First-principles data

Q: What does MACE-MPA-0 (machine-learned potential) give for WSiO4 [F-43m]?
A: The atomic volume is 23.6 A^3/atom.

Task: estimate the DFT-r2SCAN result for BaPbZr2O6 [Pmm2].
Answer: atomic volume 14.8 A^3/atom

Task: estimate the MACE-MPA-0 (machine-learned potential) result for Fe2PtNi [Pmmm].
Answer: atomic volume 12.9 A^3/atom

Q: What does PBE+U give for Sr3CoMnO6 [R-3c]?
A: The atomic volume is 13.2 A^3/atom.

Task: estimate the DFT-PBE result for Fe2Co2PtNi3 [Pmm2] (uniaxially strained by -2.4% along [100]).
Answer: atomic volume 11.8 A^3/atom

Task: estimate the DFT-PBE result for Ga2PN [P-4m2] (under 2 GPa).
Answer: atomic volume 15.7 A^3/atom

Q: What does DFT-PBEsol give for ScTaO4 (scandium tantalate) [P21]?
A: The atomic volume is 10.8 A^3/atom.

Q: What does DFT-PBE give for GePbCSn [P3m1]?
A: The atomic volume is 23.1 A^3/atom.

Q: What does PET-OMAD-S (machine-learned potential) give for HfOsSi [P-62m] (uniaxially strained by -2.4% along [11-20])?
A: The atomic volume is 15.3 A^3/atom.

Task: estimate the SevenNet-0+D3(BJ) (machine-learned potential) result for Li3Cl2F [I4/mmm].
Answer: atomic volume 13.9 A^3/atom

Q: What does DFT-PBE give for Cu2InScO4 [P-31m] (uniaxially strained by -1.5% along [0001])?
A: The atomic volume is 13.7 A^3/atom.

Q: What does MACE-MPA-0 (machine-learned potential) give for WVO4 [Cmmm] ((010) biaxial strain, ε = +0.5%) (remark: doubtful: it relaxed to a cell whose proportions differ from the given one's by over 8%)?
A: The atomic volume is 11.6 A^3/atom.